First-principles data

At the r2SCAN+rVV10 level, a shorted capacitor of polar (Pca21) ZrO2 (001) on Ti-ended TiN(111) and under Mo(110) (8 cation planes thick, rock-salt TiN and bcc Mo strained to fit the film, abrupt single-domain model, polarization counted from cubic fluorite) (remark: not checked against measurements; a band edge is near the Fermi level in r2SCAN+rVV10, so carriers may spill into the film; electrons in the film probably pin an interface's barrier) shows a difference in electron barrier height averaged over both contacts (upward minus downward polarisation) of 0.41 eV.
According to PBEsol on r2SCAN+rVV10 geometries, a polar Pca2_1 Hf₀.₅Zr₀.₅O₂(001) slab between the (110) faces of two tungsten electrodes shorted together (8 cation planes thick, ordered alloy, bcc W strained to fit the film, abrupt single-domain model, polarization counted from cubic fluorite, with V in place of all the outermost cations and 1/2 O added for each outermost cation at its top interface) (remark: not checked against measurements; sensitive to spin) has a difference in electron barrier height averaged over both contacts (upward minus downward polarisation) of 0.02 eV.
According to LDA on r2SCAN+rVV10 geometries, a shorted capacitor of polar (Pca21) Hf0.5Zr0.5O2 (111) between Ru(0001) electrodes (6 cation planes thick, ordered alloy, hcp Ru strained to fit the film, abrupt single-domain model, polarization counted from cubic fluorite, with Ta in place of the metal of the electrode's first plane at its top interface) (remark: not checked against measurements; an electrode reconstructed) has a difference in electron barrier height averaged over both contacts (upward minus downward polarisation) of -0.14 eV and an E_up − E_down per unit area of 0.08 J/m².
At the RPBE on r2SCAN+rVV10 geometries level, the Ag(001)/P4mm-PbZr₀.₅Ti₀.₅O₃(001)/Ag(001) junction in short circuit (16 cation planes thick, ending in (Zr,Ti)O2 below and PbO above, ordered alloy, fcc Ag strained to fit the film, single domain) (remark: not checked against measurements; sensitive to the k-mesh; an interface reacted; a band edge may be pinned at the Fermi level) shows a difference in electron barrier height averaged over both contacts (upward minus downward polarisation) of 0.64 eV.